DFT results

Calculations on HgMn (space group No. 123) (with the lattice vectors of PdHg) with DFT-PBE yield a net magnetic moment of 1.89 μB per atom. With hybrid DFT (HSE06), we obtain for VSe₂ (space group No. 164) (remark: not the ground state; doubtful) a net magnetic moment of 0.37 μB per atom. Calculations on Bi₄Mn₂AlCa (space group No. 25) (with the lattice vectors of CaMgMn₂Bi₄) with DFT-PBEsol yield a net magnetic moment of 0.00 μB per atom. With DFT (r2SCAN), we obtain for AlMnSc₂O₆ (space group No. 123) (under 8 GPa) a net magnetic moment of 0.29 μB per atom. Calculations on ZnAgMn₆N₂ (space group No. 123) (uniaxial strain ε = +1% along [110]) with DFT (LDA) yield a net magnetic moment of 0.87 μB per atom. Calculations on GdAuSn (space group F-43m) with DFT-PBEsol yield a net magnetic moment of 2.33 μB per atom. With PBE+U, we obtain for InCoCu₂F₇ (space group No. 74) a net magnetic moment of 0.27 μB per atom. With DFT (r2SCAN), we obtain for Al₂Cr₂BaO₇ (space group No. 63) a net magnetic moment of 0.50 μB per atom. Calculations on Sn₄CuFe₆ (space group No. 166) with DFT-PBEsol yield a net magnetic moment of 1.13 μB per atom. Calculations on FePdCo₂ (space group No. 11) ((001) in-plane biaxial strain of -2.25%) with DFT (LDA) yield a net magnetic moment of 1.53 μB per atom. Calculations on PdCo3 (space group R-3m) (-0.75% biaxial strain in the (0001) plane) with DFT-PBE yield a net magnetic moment of 1.34 μB per atom. With SCAN, we obtain for MnPdSb (space group No. 119) (with the lattice vectors of CuMnSb) a net magnetic moment of 0.00 μB per atom. As measured, unstrained MnPdSb (C1b, F-43m) has a saturation moment per atom of 1.32 μB.